Calculated properties

Q: What does ωB97M-V//r2SCAN+rVV10 give for benzene adsorbed on hydroxylated monoclinic HfO2(-111), with 2.3 terminal OH and 2.3 bridging OH per nm² (coverage 0.76 per nm², intact) (remark: not checked against measurements)?
A: The adsorbate binding energy E_b (more negative = stronger binding) is -0.77 eV.

Task: estimate the r2SCAN with spin–orbit coupling + Boltzmann transport with a constant mean free path result for ScGe in Cmcm, orthorhombic (r2SCAN structure, axes c < a < b) (remark: not checked against measurements).
Answer: three-axis average of the transverse orbital MR at a field-mean free path product of 100 T nm 0.67 %, three-axis average of the transverse orbital MR at a field-mean free path product of 1000 T nm 27 %, ordinary (orbital) longitudinal magnetoresistance averaged over three axes at a field–mean-free-path product of 100 T nm 0.31 % and ordinary (orbital) longitudinal magnetoresistance averaged over three axes at a field–mean-free-path product of 1000 T nm 13 %

Q: What does rev-vdW-DF2 give for an ordered monolayer of the phosphonic acid C11H25O4P (R-PO(OH)2 → RPO3H* + ½ H2, R = 11-hydroxyundecyl) on clean molybdenum (110) surface (3.58 molecules per nm², 1 per cell) (remark: not checked against measurements)?
A: The ΔE_rxn per molecule (vs uncoated surface + gas, negative if favourable) is -3.51 eV, the energy change per unit area on reaction of the gas with the uncoated surface (negative if energy is released) is -12.5 eV/nm² and the substrate work function before coating is 4.86 eV.

Task: estimate the PBE0-D3(BJ) result for gaseous BiH2Br.
Answer: dipole moment of the molecule, μ 3.07 D, orbital energy of the HOMO -7.59 eV, calculated frontier orbital energy gap 5.53 eV, ZPVE 34.3 kJ/mol, absolute entropy at 298 K (standard state) 299 J/(mol K) and wavenumber of the strongest IR-active mode in the harmonic approximation 1825 cm^-1

Task: estimate the rev-vdW-DF2 result for adsorbed SiH4 on the Si-terminated (011) facet of PtSi (axes chosen so that b < a < c).
Answer: d(Si–H) in the adsorbate 1.49 Å

Q: What does DFT-r2SCAN give for a nitrogen dopant on an oxygen site adjacent to a fluorine dopant on an oxygen site in InGaZnO4 in P2/m, monoclinic (Ga and Zn ordered in rows, charge 0, on the O site with 2 Ga at 1.88 to 2.15 Å and 2 Zn at 1.97 Å and the O site with 2 Ga at 1.89 to 1.90 Å and 2 Zn at 1.99 to 2.34 Å)?
A: The q_Bader(Zn) for one atom 1.6 Å from the defect center is 1.30 e, the q_Bader(Ga) for one atom 1.8 Å from the defect center is 1.81 e, the q_Bader(O) for one atom 2.5 Å from the defect center is -1.30 e, the q_Bader(O) for one atom 2.7 Å from the defect center is -1.30 e, the q_Bader(Ga) for one atom 2.7 Å from the defect center is 1.96 e and the q_Bader(O) for one atom 2.8 Å from the defect center is -1.31 e.

Task: estimate the CCSD(T)//ωB97X-D3(BJ) result for the gas-phase dissociative electron attachment e⁻ + PH2(SMe) → PH2 + SMe⁻ (remark: not checked against measurements).
Answer: 0 K thermochemical limit for the reaction 0.88 eV

Q: What does ωB97M-V/C-PCM//B3LYP-D4 give for the rupture of the Si–Br bond in SiH3-Br on reaction with F⁻ in aqueous medium (3 further explicit waters, etchant at 1 mol/L, associative path) (remark: this method missed its lab check; the change with temperature is unreliable; rough, as its top isn't a saddle)?
A: The per-bond log10 TST rate (rate in s⁻¹) for 1 M etchant at T = 80 °C is 6.7.

Q: What does r2SCAN-D4//ωB97X-D3(BJ) give for the Te⁻ + OH channel in DEA to Te(OH) in the gas phase (remark: not checked against measurements)?
A: The 0 K thermochemical limit for the reaction is 0.67 eV.

Task: estimate the PBE0-D3(BJ)//ωB97X-D3(BJ) result for the gas-phase dissociative ionization e⁻ + SiH3(CH2tBu) → SiH3 + CH2tBu⁺ (rearranged) + 2 e⁻ (remark: not checked against measurements).
Answer: 0 K thermochemical limit for the reaction 9.89 eV

Task: estimate the PW6B95-D3(BJ)//ωB97X-D3(BJ) result for an intermediate of the gas-phase ligand exchange Rh(acac)(cod) + BH3 → RhH(cod) + BH2OC(CH3)(CHC(CH3)(O)) (singlet, with both the old and the new bonds; acac: acetylacetonate, cod: 1,5-cyclooctadiene) (remark: not checked against measurements).
Answer: relative enthalpy at 298 K (vs. separated reactants) -84.6 kJ/mol

Q: What does DFT-r2SCAN give for an O vacancy with added H near the interface of amorphous HfO2 on amorphous InGaZn4O7 (6.7 Å into the amorphous InGaZn4O7 from interface 1) (remark: one site in one model; shallow levels aren't counted; the passivant doesn't stay bonded at the defect; includes a wider rearrangement of the stack; its depth differs with its charge)?
A: The charge state stable throughout the band gap of amorphous InGaZn4O7 is 3 e.